{"formula": "Au2CdGeS3Te", "sg": "Cm", "xc": "DFT-HSE06", "mean distance from the Au site to its 4 nearest neighbours [Å]": 2.715}
{"formula": "ordered AuIn0.5Ga0.5SeTe", "sg": "C2", "xc": "DFT-PBEsol", "mean distance from the Au site to its 4 nearest neighbours [Å]": 2.651}
{"formula": "AuAl2S3I", "sg": "Cm", "xc": "DFT-HSE06", "mean distance from the Au site to its 4 nearest neighbours [Å]": 2.615}
{"formula": "AuGaSTe", "sg": "Cc", "xc": "DFT-HSE06", "mean distance from the Au site to its 4 nearest neighbours [Å]": 2.932}
{"formula": "Au2HgSiSe3Te", "sg": "Cm", "xc": "DFT-PBEsol", "mean distance from the Au site to its 4 nearest neighbours [Å]": 2.684}
{"formula": "AuHg2InS4", "sg": "Cm", "xc": "DFT-r2SCAN", "mean distance from the Au site to its 4 nearest neighbours [Å]": 2.608}
{"formula": "AuCuIn2Se2Te2", "sg": "C2", "xc": "DFT-r2SCAN", "mean distance from the Au site to its 4 nearest neighbours [Å]": 2.680}